First-principles data

Ba2Pt in R-3m, (11-20) slab, 13.5 Å film by r2SCAN+SOC -> work function 2.26 eV
Ba6IrPtAu2 in R3 by SG4 -> mean density of states in a window of roughly ±0.4 eV centred on EF 0.654 states/eV per atom
Zn7Se6Te in Imm2, neutral Zn vacancy (site 3 of 4), 28-atom cell, from the pure elements by GGA-PBEsol -> formation energy 2.41 eV
EuC2 in I4/mmm, (100) surface, 3.8 Å film by MACE-MPA-0 (machine-learned potential) -> surface energy γ 1.25 J/m²
ScPd6Sb in P4/mmm by SOGGA -> mean atomic volume 15.4 Å³/atom
BaI2O6 in C2/c by HSE -> calculated widest band gap in the vicinity of the Fermi level 5.013 eV, calculated HOMO-LUMO energy gap ΔEHL 5.013 eV
ZrTi2N3 in P-3m1, Mn atom occupying a Ti lattice site (site 1 of 2), 8.33% Mn by PBEsol+DMFT -> largest long-lived d-shell local moment in the paramagnetic state 4.374 μ_B, max. instantaneous d moment 4.450 μ_B
Rh2CoAl in P3m1, (11-20) slab, 4.0 Å film by PBEsol+DMFT -> largest long-lived d-shell local moment in the paramagnetic state 1.298 μ_B, max. instantaneous d moment 1.761 μ_B, QP mass enhancement 2.605
Ti2MoAu in Fm-3m by GGA-PBEsol -> mean density of states in a window of roughly ±0.4 eV centred on EF 0.856 states/eV per atom
Cs3H2Br in P-3m1, neutral Cs vacancy (next to 6 H), 24-atom cell by MS0 -> net spin magnetic moment per cell 1 μ_B, largest atomic spin magnetic moment 0.058 μ_B
CoFe in P-6m2 by PBEsol+DMFT -> largest long-lived d-shell local moment in the paramagnetic state 1.558 μ_B, max. instantaneous d moment 2.296 μ_B
MgPtAl5 in P4/mmm, Pb atom occupying an Al lattice site (11-fold site), 1 in 20 by PET-OMat-S (machine-learned potential) -> ΔE_sub 1.34 eV
Cs2KI3 in P-3m1 by GGA-PBEsol -> formation energy from the elements -1.69 eV atom⁻¹
TaMo3S4Se4, P atom occupying a S lattice site (site 2 of 4) in a sheet, 1 in 12 by vdW-DF-C09 -> mean density of states in a window of roughly ±0.4 eV centred on EF 0.380 states/eV per atom
VIr7 in Fm-3m, neutral interstitial O, 32-atom cell, Ir-rich by r2SCAN+D3(BJ) (remark: doubtful) -> formation energy 0.72 eV
CdAs2 in I4122, Mn substituting for As, 1 in 16 by r2SCAN+rVV10 -> net spin magnetic moment per cell 4 μ_B, largest atomic spin magnetic moment 3.897 μ_B
Ti3Ga5 in Pmmm, neutral Ga vacancy (site 1 of 4), 32-atom cell by GGA-PBEsol -> mean density of states in a window of roughly ±0.4 eV centred on EF 0.580 states/eV per atom
Cs2CuAuCl2Br4 in I4/mmm, (100) slab, 11.2 Å film by PET-MAD-S 1.6+D3(BJ) (machine-learned potential) -> surface energy γ 0.26 J/m²
L12 ZrAl3, (111) slab, 4.7 Å film by PET-OMat-S (machine-learned potential) -> surface energy γ 1.24 J/m²
BaTeI in Immm, (010) slab, 16.2 Å film by HSE -> mean nearest-neighbour distance 3.234 Å, height difference between the highest and lowest nuclei in the film 16.09 Å, closest atom–atom distance 2.767 Å
Zr2ZnC in Cmcm by BEEF-vdW (remark: doubtful: it includes the strain energy of another functional's geometry) -> formation energy from the elements -0.63 eV atom⁻¹
Sc2HfGa in P4/mmm by MS-PBEl (remark: doubtful: it includes the strain energy of another functional's geometry) -> formation energy from the elements -0.31 eV atom⁻¹
Pd3Se4 in R-3m, neutral Se-on-Pd antisite (next to 6 Se), 28-atom cell by PBEsol+DMFT -> largest long-lived d-shell local moment in the paramagnetic state 0.031 μ_B, max. instantaneous d moment 0.959 μ_B
Sr4IrO6 in R-3c, Ni substituting for Ir, 1 in 4 by r²SCAN -> ΔE_sub 0.08 eV